DFT results

## Sn3Ba4Ge9 in Cm, uniaxially strained by -1.6% along [001]
HSE03 results
computed energy band gap: 0.00 eV

## ScLaO2Se in Cmcm, uniaxially strained by +3.6% along [100]
HSE06 hybrid DFT results
computed energy band gap: 2.97 eV